Computed values

r2SCAN meta-GGA predicts that a Pb substitutional on Cu (Pb_Cu) in Ba₃Cu₂Fe₂O₅Se₂ (No. 69) (1 of 4 replaced) (remark: not the ground state) has a density of states within about 0.4 eV of the Fermi level of 0.174 states/eV per atom, a spin polarisation near the Fermi level of -79.92 %, a net spin moment of the cell of 18.93 μB and a largest spin moment on one atom of 3.788 μB.

DFT (PBEsol) predicts that ordered LaSe₀.₇₅S₀.₂₅ (No. 221) has an energy of formation of -2.1 eV/atom.

optB88-vdW predicts that Cl substituting for Te in ScTeS (Cmcm) (1 in 12) has a density of states within about 0.4 eV of the Fermi level of 0.321 states/eV per atom.

DFT-LDA gives BaSrPbS₄ (No. 11) (remark: doubtful: it includes the strain energy of another functional's geometry) an energy of formation of -1.3 eV/atom.

BEEF-vdW predicts that a (001)-oriented VSn surface (No. 139) (14.8 Å thick film) has a density of states within about 0.2 eV of the Fermi level of 0.650 states/eV per atom.

DFT (PBEsol) predicts that a neutral Co vacancy (8-fold site) in Fe3Co2Ga3 (R3m) (48-atom cell) has a density of states within about 0.4 eV of the Fermi level of 0.934 states/eV per atom, a spin polarisation near the Fermi level of -2.51 %, a net spin moment of the cell of 2.251 μB and a largest spin moment on one atom of 2.593 μB.

r2SCAN meta-GGA predicts that a neutral Nb antisite on the Al site (Nb_Al) (next to 6 Al and 6 Nb) in TiNbAlN (No. 187) (supercell size: 32 atoms, reference: pure elements) has a defect formation energy of 1.0 eV.

SCAN+rVV10 gives a neutral As antisite on the Sb site (As_Sb) (site 2 of 4) in Ga₇BAs₄Sb₄ (No. 1) (supercell size: 32 atoms, reference: pure elements) (remark: doubtful: it includes the strain energy of another functional's geometry) a defect formation energy of -0.3 eV.

PBEsol+DMFT predicts that MnCo2Al (Fm-3m) has a largest lasting moment of a d shell in the paramagnet of 3.191 μB and a largest instantaneous moment of a d shell of 3.423 μB.

MACE-MPA-0 (machine-learned potential) gives neutral interstitial Se (Seᵢ) in Ba₃MgY₃Se₈ (No. 166) (supercell size: 30 atoms, reference: pure elements) a defect formation energy of 0.1 eV.

BEEF-vdW gives Ag4Al2Ga (Pm) a theoretical band gap of 0.0 eV.

r2SCAN meta-GGA predicts that SnSi₃C (No. 160) has a density of states within about 0.2 eV of the Fermi level of 0.124 states/eV per atom.

MGGAC gives a (010)-oriented Ca₂YAu₂AgIn₃ surface (No. 38) (20.3 Å thick film) (remark: doubtful) a density of states within about 0.2 eV of the Fermi level of 0.537 states/eV per atom.

GAM gives a neutral Al-on-Ga antisite in a sheet of GaAlSe3 (30-atom cell) (remark: doubtful) an electron affinity of 4.2 eV.

HISS predicts that a (100)-oriented Cs₂TlVSe₄ surface (No. 121) (12.7 Å thick film) has an ionization energy of 6.0 eV.

DFT-LDA predicts that Ti7RhAl4C4 (C2/m) (close pair) has a density of states within about 0.4 eV of the Fermi level of 0.441 states/eV per atom.